zinc-blende InP in F-43m, P on In's site next to Se on P's site, charge +1, C3v symmetry, atom: the defect's P, with 3 P as neighbours | r2SCAN meta-GGA | highest local vibrational mode (LVM) frequency with only this atom allowed to move: 296 cm^-1 | Einstein-oscillator wavenumber ν̃_E for one atom vibrating along its second-stiffest axis in an otherwise rigid lattice: 296 cm^-1 | Einstein-oscillator wavenumber ν̃_E for one atom vibrating along its axis of smallest force constant in an otherwise rigid lattice: 258 cm^-1
the reaction Hf(NH3)CpCl* → Hf(NH3)(Cp)* + Cl* on Hf/N-terminated HfN(100) | harmonic transition-state theory on RPBE//rev-vdW-DF2 (remark: a lower minimum than the products' lies just after the saddle) | log10 of the site-normalized backward rate constant in s⁻¹ at unit coverages, 300 °C: 8.2
interstitial hydrogen in amorphous tin zinc oxide (Sn:Zn = 1:1), average over sites, Fermi energy at the conduction band bottom, with respect to ½H$_2$ | HSE06 hybrid DFT (remark: a learned potential made the glass; not checked against measurements; some of its traps are shallow in r2SCAN, and may ionise in a larger cell) | E$_{form}$, charge state -1: 0.39 eV
bare (110) facet of InAs, band of the antisymmetric Si-C stretch of CH3 bonded to Si (mixed with the rock of CH3 bonded to Si; one mode per cell) at the reacting site after the step SiMe3(NMe2) → SiMe3* + NMe2*, cell area 1.6 nm² | r²SCAN+rVV10 (remark: the product may have lower forms) | bond length averaged over the stretching bonds: 1.869 Å | Cartesian harmonic force constant k coupling the two atoms along their bond: 14.2 eV/Å² | contribution of the assigned motion to the band: 49 %
SiO$_2$(101) (α-cristobalite, single SiOH: 4.9 nm⁻²), O atom (in C4H12NO3Si; bonded to H and O; accepting an H bond from O, donating an H bond to O) of the adsorbed product of the step O-SiH2(NHtBu)* + O3 → O-SiH(NHtBu)(OOOH)* (earlier: SiH2(NHtBu)2 binds at O-H and loses NHtBu as tBuNH2), surface concentration Γ = 0.61 nm⁻² | r²SCAN+rVV10 (remark: the product may have lower forms) | O–H bond length: 1.00 Å | bond length d(O-O): 1.42 Å | H-bond distance as acceptor, measured to the H on the donor O: 1.71 Å | H···O distance of the donated hydrogen bond: 1.64 Å | height relative to the topmost heavy atom of the surface before adsorption: 1.6 Å
interstitial O near the interface of amorphous HfO2 on amorphous InGaZnO4, 4.5 Å into the amorphous InGaZnO4 from interface 2, bonded to 2 O at charge +2, bonded to 1 In + 2 Zn at charge -2 | HISS (remark: one site in one model; the defect moves or rebonds away from this site; not converged with the cell's size; its depth differs with its charge; the same calculation in HSE06 missed its lab check) | 0/-2 CTL referenced to the VBM of amorphous InGaZnO$_4$: 2.30 eV
the reaction CH4* → CH3* + H* on Al-terminated Al3Ti(110) precovered with 8.6 CH3 per nm², 1.4 nm² cell | RPBE//rev-vdW-DF2 (remark: the surface itself rearranges; the layer rearranges into a lower form than its reference; an adsorbed state may be short-lived; the layer has a lower arrangement that the search missed; counts from the reactant's rearranged layer; the top may be too high, as its layer is in a higher form than the reactant's; the layer is metastable) | barrier height from the adsorbed reactant to the transition state: 3.56 eV
cadmium telluride CdTe, zinc incorporated on the cadmium sublattice, charge 0, atom: Cd with 4 Te at 2.84 to 2.85 Å, 4.6 Å from the defect | r2SCAN meta-GGA | Cd Bader charge q (ground state): 0.61 e | Cd Bader charge variation ΔQ with respect to the perfect lattice: 0.00 e
adsorbate-free Cu(100) surface, ordered monolayer of the phosphonic acid C6H6F9O3P (R-PO(OH)2 → RPO3H* + ½ H2, R = 1H,1H,2H,2H-perfluorohexyl), surface density 2.25 molecules per nm², 1 in each cell | optB88-vdW on rev-vdW-DF2 geometries (remark: not checked against measurements; noisy by about 0.05 eV) | WF of the uncoated surface: 4.83 eV
conversion of one adsorbed H$_2$O$_2$ to 2 adsorbed OH species on the rhodium (111) surface precovered by CO at an areal density of 9.9 per nm², surface cell area 1.01 nm² | r²SCAN+rVV10//rev-vdW-DF2 (remark: the same calculation in rev-vdW-DF2 missed its lab check on clean surfaces' barriers; any barrier to entering the layer is left out; the slab's lower magnetic state isn't used) | TS energy vs. gas-phase reactant: -0.83 eV
equilibrium [Mn(H$_2$O)$_6$]³⁺ + C$_6$H$_5$O$_7$³⁻ ⇌ [Mn(C$_6$H$_5$O$_7$)(H$_2$O)$_3$] + 3 H$_2$O in aqueous solution, ligand, in any protonation state: citrate | PBE0-D3(BJ)/SMD//B3LYP-D4 with no outer waters (remark: the same calculation in ωB97M-V/SMD missed its lab check; the method's mean absolute error on like measurements is 10.0 log units) | lg K for complex formation at 25 °C: 46.2
amorphous In-Zn-O with In:Zn = 2:1, O atom (bonded to 4 In at 2.19 to 2.29 Å), non-defective cell, melt-quench realization 7 | r²SCAN with semicore states (remark: such values missed their lab check; a learned potential made the glass) | ¹⁷O QCC (C_Q): -1.98 MHz
iodine transfer from adsorbed Ta(NH$_2$)I$_5$ to the N-terminated ε-TaN(10$\bar{1}$1) surface to form adsorbed Ta(NH$_2$)I$_4$ | r²SCAN+rVV10//rev-vdW-DF2 (remark: this method puts whole depositions too far uphill) | ΔE of reaction with adsorbates at infinite separation: -3.76 eV
A-La$_2$O$_3$, hafnium incorporated on the lanthanum sublattice complexed with hafnium incorporated on the lanthanum sublattice, charge +1, spin 1/2, about C1 symmetry, nucleus: La with 7 O at 2.39 to 2.63 Å, 4.01 Å from the atom with the most spin | PBEsol on HSE06 geometries (remark: this charge is never the stable one) | spin density integrated over the atom's Voronoi cell: 0.008 electrons
NiN adsorbed on the (10$\bar{1}$1) facet of Ni$_2$Al$_3$ with Al as the terminating layer | rev-vdW-DF2 (remark: this method missed its lab check) | E$_{form}$ (ref. Ni(s), NH$_3$(g), H$_2$(g)): 0.38 eV
rhombohedral LaAlO3 in R-3c, interstitial Ag | HSE06 hybrid DFT (remark: a lower state may be missing; this method missed its lab check on levels) | 0–0 transition energy for electron capture starting from charge state +2: 3.90 eV | reorganization energy for electron capture by the q = +2 defect: 1.17 eV | ⟨ħω⟩ (e⁻ capture, initial q = +2): 80 meV | HR factor S, lower limit (e⁻ capture, charge state +2): 14.6 | classical electron capture barrier for charge state +2: 1.60 eV | photoluminescence peak energy for radiative recombination of a conduction-band electron with the defect in charge state +2: 2.73 eV
hydroxyl-covered monoclinic ZrO$_2$(001) with 7.5 bridged OH groups per nm², band of the antisymmetric Zr-O stretch of OH bonded to two Zr (2 modes per cell) at the reacting site after the step O-H* + HfCl4 → O-HfCl3* + HCl, cell area 1.1 nm² | DFT (PBEsol) (remark: not checked against measurements; the product may have lower forms; less sure, as it couples to atoms that were held; rough, from few k-points) | total in-plane IR intensity per cell (both components added): 1200 km/mol
perovskite (BaZrO$_3$)_8 containing 1 Zr-site Zn and 2 Ba-site La, most stable configuration found, fully relaxed, P1 symmetry, pseudocubic a ≤ b ≤ c | r²SCAN+rVV10 (remark: not checked against measurements; includes local shifts around the defects) | average a-axis polar displacement of zirconium atoms: 0.010 Å | average polar displacement of Zr along b: 0.008 Å | mean polar off-centring of zirconium along the c axis: 0.024 Å
4H-SiC in P63mc, Mg on Si's site next to a vacancy of Si, on the quasi-cubic site of Si and the quasi-cubic site of Si, net spin 0 μB at charge 0 and 1 μB at charge -1, in a metastable form at charge -1 | r2SCAN meta-GGA (remark: the same atoms are lower as another defect; the spin is unsure; may be a broken-symmetry spin state; from an extrapolated curve; such barriers missed their lab check, and real ones can be far lower) | height of the crossing point above the initial-state minimum in the configuration coordinate diagram, hole capture at q = -1: 0.65 eV
the reaction Pt(CH3)2(CO)2* → Pt(CH3)(CO)2* + CH3* on Si-terminated PtSi(011) (axes b < a < c) precovered with 2.5 H per nm², 1.58 nm² cell | harmonic transition-state theory on RPBE//rev-vdW-DF2 (remark: it may split as it lands; may be too fast, as any rise to the separated fragments isn't counted) | decadic logarithm of the forward rate coefficient in s⁻¹ at 200 °C: 8.4 | decadic logarithm of the forward rate coefficient in s⁻¹ at 300 °C: 9.1 | decadic logarithm of the forward rate coefficient in s⁻¹ at 400 °C: 9.5
the transition state of the gas-phase ligand exchange BBr3 + BCl3 → BBr2Cl + BBrCl2, singlet path, step 1 of 2 | ωB97X-D3(BJ) | B–Br separation for the bond created by the reaction: 2.39 Å | Mayer bond index of the B-Br bond that the reaction creates: 0.52
F/Si(100) at a coverage of 13.5 atoms/nm² (starting from the clean p(2×2) buckled-dimer surface), one impact of a neutral 25 eV Ne atom, incidence along the normal, b = 1.30 Å to F at height 0.8 Å above the top and b = 1.50 Å to F at height 0.6 Å above the top, aimed 0.1 Å from the highest Si atom, slab at 0 K, depths referenced to the host's highest atom, positive below, negative above | r²SCAN molecular dynamics (remark: one trajectory, not a mean) | potential energy change at 235.8 fs: 9.77 eV
an O vacancy near the interface of amorphous SiO2 on amorphous InGaZnO4, 5.6 Å into the amorphous SiO2 from interface 1 | TASK (remark: one site in one model; one charge is only metastable; includes a wider rearrangement of the stack; an unsure charge correction; the same calculation in HSE06 missed its lab check) | +2/+1 CTL referenced to the VBM of amorphous InGaZnO$_4$: 3.79 eV | +2/0 CTL referenced to the VBM of amorphous InGaZnO$_4$: 3.15 eV
gaseous Si(SH)4, name: tetrakis(sulfanyl)silane | G0W0@ωB97X-D3(BJ)//ωB97X-D3(BJ) | binding energy of occupied level 1 counted down from the HOMO, degenerate levels counted once: 9.9 eV | binding energy of occupied level 2 counted down from the HOMO, degenerate levels counted once: 10.5 eV | binding energy of occupied level 3 counted down from the HOMO, degenerate levels counted once: 11.9 eV | binding energy of occupied level 4 counted down from the HOMO, degenerate levels counted once: 12.7 eV | binding energy of occupied level 5 counted down from the HOMO, degenerate levels counted once: 13.3 eV | binding energy of occupied level 6 counted down from the HOMO, degenerate levels counted once: 14.6 eV
perovskite-phase CaTiO$_3$ with 2 bismuth substituted for calcium and 1 calcium vacancy for every 8 formula units, min-energy config. found, stress = 0, SG Pm, axes a$_{pc}$ ≤ b$_{pc}$ ≤ c$_{pc}$ | DFT (PBEsol) (remark: not checked against measurements; the perovskite cell's tilts and polarity may come from its cation order; the cell is polar, so this may be a frozen ferroelectric's response; includes local shifts around the defects) | point-charge polarization with formal ionic charges: 18.2 μC cm⁻²
ceria (CeO$_2$), scandium incorporated on the cerium sublattice, μ$_{tot}$(q = +2) = 3 μB, μ$_{tot}$(q = +1) = 2 μB | DD-r²SCAN (remark: the same atoms are lower as another defect; from an extrapolated curve; such barriers missed their lab check, and real ones can be far lower) | classical thermal barrier for electron capture from the 1D configuration-coordinate model, starting charge state +2: 0.51 eV | Marcus barrier for electron capture in charge state +2: 0.69 eV | height of the crossing point above the initial-state minimum in the configuration coordinate diagram, hole capture at q = +1: 0.01 eV | Marcus hole-capture barrier, q = +1: 0.04 eV
bare tetragonal W2N(001), of the β-Mo2N type, ordered monolayer of the thiol C8H18S (R-SH → RS* + ½ H2, R = octyl), 3.64 molecules per nm², 2 per cell | rev-vdW-DF2 (remark: this kind of calculation missed its lab check; such tilts were far too large) | average angle between the molecular tails and the surface normal: 50 °
amorphous Ga-Zn-O with Ga:Zn = 2:1, O atom (bonded to 2 Ga and 1 Zn; 3.83 Å from the defect) at interstitial H (charge +1; as a hydroxyl; nearest metals Ga at 2.4 Å, Zn at 2.5 Å, Ga at 2.5 Å, Ga at 2.6 Å and Zn at 3.3 Å) | r2SCAN meta-GGA (remark: not checked against measurements; a learned potential made the glass; without the cell's charged background, about 0.2 eV higher per unit of positive charge; with the core hole its sign may differ) | O 1s BE shift (initial state only) vs. mean O BE of the defect-free film: -0.06 eV | initial-state chemical shift of the O 1s XPS binding energy from the same atom's defect-free value: 0.23 eV
atomic N adsorbed on fluorinated bixbyite In2O3(111), with 10.1 F per nm², at an adsorbate coverage of 0.56 per square nanometre | r²SCAN+rVV10 (remark: the gap nearly closes, so it's sensitive to the cell and method; one of several forms of this termination; a bond of the surface opens) | closest bonding distance of adsorbate N to surface In: 2.25 Å | closest bonding distance of adsorbate N to surface O: 1.23 Å
surface-hydroxylated (0001) α-Al$_2$O$_3$ (areal density of bridging OH = 15.3 nm⁻²), C atom (in C2H6Ga; bonded to 3 H and Ga; one of 2 alike) of the adsorbed product of the step O-H* + GaMe3 → O-GaMe2* + CH4, surface concentration Γ = 0.73 nm⁻² | PBEsol ΔSCF on r²SCAN+rVV10 geometries (remark: not checked against measurements; the product may have lower forms) | C 1s XPS chemical shift vs. gas-phase Ga(CH3)3 (C bonded to 3 H and Ga): -2.01 eV
gas-phase reaction MoH2Cp2 + cyclo[CH2SiH2CH2SiH2] → MoH(CH2SiH2CH2SiH3)Cp2, second reactant: a molecular model of a carbosilane ring of two Si; surface modeled: a low-k organosilicate | PBE0-D3(BJ)//ωB97X-D3(BJ) (remark: not checked against measurements) | activation enthalpy ΔH‡ at 298 K for the singlet pathway from isolated reactants: 236.8 kJ/mol
interfacial Ge in the Mo(110)/SiO$_2$(0001) coincidence interface (crystalline SiO$_2$, α-quartz structure, O-terminated), 1.19 nm² of interface per solute atom, surface cell ratio 17:6, relative rotation 4.7°, residual SiO$_2$ strain -0.9% / -4.3% | RPBE (remark: not checked against measurements; an idealized interface, with no sites tried inside the SiO2; the partner has distorted) | solute binding energy at the most stable site relative to a substitutional site in bulk Mo, negative if bound: -0.67 eV